Calculated properties

Compound; Symmetry; Case; Method; Remark; Result
HI adsorbed on Si-terminated Mo3Si(110) precovered with 5.9 I per nm²; -; 1.35 nm² cell; RPBE//rev-vdW-DF2; the same calculation in rev-vdW-DF2 missed its lab check on clean surfaces; adsorption energy E_ads (negative = bound) 0.07 eV
amorphous multicomponent oxide with In, Ga and Zn cations in a mole ratio of 10:1:1; -; defect-free; r2SCAN meta-GGA; "such values missed their lab check; a learned potential made the glass"; "average absolute oxygen-17 quadrupole coupling constant C_Q (mean of 7 quenched samples) 3.10 MHz; smallest site-averaged ¹⁷O C_Q magnitude among 7 quenched models 2.95 MHz; maximum over 7 quenched structures of the average absolute quadrupolar coupling C_Q for ¹⁷O 3.32 MHz; sample-to-sample 1σ of the mean ¹⁷O quadrupolar coupling strength C_Q, 7 quenched samples 0.12 MHz; mean size of the quadrupole coupling C_Q of ⁶⁷Zn, mean over 7 quenched samples 21.6 MHz; mean size of the quadrupole coupling C_Q of ⁶⁷Zn, lowest of 7 quenched samples 15.8 MHz"
B2 Ti1; P6/mmm; Ga hopping between interstitial positions; optB86b-vdW on r2SCAN geometries; not checked against measurements; "activation energy for migration within the (001) plane 2.81 eV; 3D migration barrier 3.02 eV; energy cost of the true interstitial over the most stable form, where it replaces a host atom on its site 2.43 eV; interstitial migration energy Em along a path that never takes a substitutional site 0.37 eV"
clean m-HfO2(001); -; "O atom (in HO2; bonded to O, and to Hf of the surface) of reacted H2O2 (split into HO2 (on Hf) and H (on O)), coverage 0.95 per nm²"; r2SCAN ΔSCF on r2SCAN+rVV10 geometries; "its lab check passed, but had no case like this; the surface is metastable, as it has a lower form; other products may be lower"; initial-state component of the O 1s binding energy shift with respect to the substrate line 1.34 eV
amorphous In-Zn-O with In:Zn = 1:1; -; "O atom (bonded to 3 In and 2 Zn; 3.95 Å from the defect) at interstitial H (charge +1; as a hydroxyl; nearest metals In at 2.6 Å, Zn at 2.6 Å, In at 2.6 Å, In at 2.7 Å and In at 3.2 Å)"; r2SCAN meta-GGA; "not checked against measurements; a learned potential made the glass; without the cell's charged background, about 0.2 eV higher per unit of positive charge; with the core hole its sign may differ"; "initial-state O 1s core-level shift (CLS) from the mean O binding energy in the defect-free film -0.10 eV; O 1s binding energy shift without final-state effects, relative to the same atom in the absence of the defect 0.04 eV"
alpha-quartz SiO2; -; Hf(Si)-Al(Si) complex, charge 0, spin 1/2, about C1 symmetry, nucleus: O with 1 Si at 1.62 Å and 1 Al at 1.73 Å, 2.38 Å from the atom with the most spin; PBEsol on HSE06 geometries; HSE06, which gave the structure, may spread the hole too far; "isotropic part of the ¹⁷O hyperfine tensor -20.9 MHz; uniaxial hyperfine constant b of the oxygen-17 nucleus (A∥ = a + 2b) -47.1 MHz; electric quadrupole interaction constant eQV_zz/h of O-17 3.95 MHz; spin density integrated over the atom's Voronoi cell 0.298 electrons"
amorphous Ga-Zn-O with Ga:Zn = 2:1; -; "O atom (bonded to 3 Ga; 2.77 Å from the defect) at an O vacancy holding one H (charge +1; as H on metal; the missing O was bonded to 2 Ga and 1 Zn; nearest metals Zn at 1.9 Å, Ga at 2.0 Å, Ga at 2.5 Å, Ga at 3.1 Å and Ga at 3.2 Å)"; r2SCAN meta-GGA; "not checked against measurements; a learned potential made the glass; without the cell's charged background, about 0.2 eV higher per unit of positive charge; with the core hole its sign may differ"; "initial-state O 1s core-level shift (CLS) from the mean O binding energy in the defect-free film 0.86 eV; O 1s binding energy shift without final-state effects, relative to the same atom in the absence of the defect 0.31 eV"
ligand loss from adsorbed Mo(N(CH3)2)4 to adsorbed Mo(N(CH3)2)3 plus adsorbed N(CH3)2 on the (321) face of molybdenum precovered with 10.8 O per nm²; -; 1.67 nm² cell; r2SCAN+rVV10//rev-vdW-DF2; "the same calculation in rev-vdW-DF2 missed its lab check on clean surfaces' barriers; the barrier may be far too high, as the path may not begin at the reactant's lowest pose; the layer rearranges into a higher form than its reference, and a lower one may exist"; apparent activation energy relative to the gas-phase reactant -2.90 eV
the fourth transition state in the aqueous cleavage of the Si-N bond of SiF3-N(SiH3)2 (a cluster model of silicon nitride) by acid hydrolysis with H3O⁺; -; "2 further explicit waters, etchant at 1 mol/L, associative path; at this point: Si-N breaks"; ωB97M-V/SMD//B3LYP-D4; -; "WBI(Si–N_leaving) 0.12; q_IAO(central Si) 2.11 e; IAO atomic charge on the departing N atom -1.17 e"
short-circuited Ir(111)/Hf0.5Zr0.5O2(111)/Ir(111) capacitor with the film in the ferroelectric Pca2_1 phase; -; 6 cation planes thick, ordered alloy, fcc Ir strained to fit the film, abrupt single-domain model, polarization counted from cubic fluorite, with 1/2 F added for each outermost cation at its top interface, polarized away from the top interface; PBEsol on r2SCAN+rVV10 geometries; not checked against measurements; out-of-plane electric field Ez inside the film (negative if antiparallel to P) -0.2 MV/cm
4H-SiC; -; Be(Si)-Be(Si) complex, in its lowest form at each charge; r2SCAN meta-GGA; "the pair may not be bound; not checked against measurements"; "transition level ε(-1/-2) measured from the VBM 0.63 eV; pressure coefficient of the (-1/-2) charge transition level with respect to the valence band edge 2 meV/GPa; ∂(E_CBM − ε(-1/-2))/∂P 0 meV/GPa"
Ge(100) (2×1) surface with two H per dimer, one on each dimer atom; -; reaction Ge-H* + SiH2Cl2 → Ge-SiH2Cl* + HCl (ligand exchange on a hydrogen-ended surface), 1.28 nm² cell; r2SCAN+rVV10; -; "d(H–Cl) at the TS (bond formed) 1.86 Å; d(Si–Ge) at the TS (bond formed) 2.74 Å; transition-state interatomic distance of the Ge–H bond broken in the reaction 1.81 Å; transition-state interatomic distance of the Si–Cl bond broken in the reaction 2.76 Å; minimum possible magnitude of the imaginary frequency at the saddle point 555 cm^-1"
unmodified AlN (10-10) surface; -; ordered monolayer of the thiol C12H23F3S (R-SH → RS* + H*, R = 12,12,12-trifluorododecyl, H* on a surface anion), 2.59 molecules per nm², 2 per cell; rev-vdW-DF2; this kind of calculation missed its lab check; adlayer thickness from the outermost atom of the uncoated surface to that of the adsorbates, disregarding hydrogen 10.4 Å
aqueous conversion of [CeF4(H2O)3]⁻ (capped trigonal prismatic, doublet) to [CeF4(H2O)2]⁻ (octahedral, doublet); -; balanced by liquid water; ωB97M-V/SMD//B3LYP-D4 with 12 explicit outer waters and a learned potential's vibrations; "not checked against measurements; unsure by about 10 kJ/mol"; standard Gibbs free energy change at 25 °C 12.0 kJ/mol
product-side complex on the gas-phase ligand-exchange pathway from RhCl3 + SiH2I2 to RhCl2I + SiH2ClI; -; singlet; ωB97X-D3(BJ); -; "distance between the Si and Cl atoms that become bonded in the reaction 2.03 Å; Mayer bond order of the new Si–Cl bond made by the reaction 1.23"
a-SnO2; -; one Ne atom, at one cell's bottleneck, in a ring of 4 Sn and 4 O atoms, centred 0.65 Å from the nearest atom of the undisturbed glass, closest contact Ne to O 2.18 Å; r2SCAN on r2SCAN+rVV10 geometries; "not checked against measurements; a learned potential made the glass; bonds of the glass change"; "overall permeation barrier along the optimal minimum-energy path (MEP) through the glass, referenced to the isolated gas species 3.32 eV; migration barrier from the lowest-energy site to the highest saddle point on the most favorable path through the glass 2.49 eV"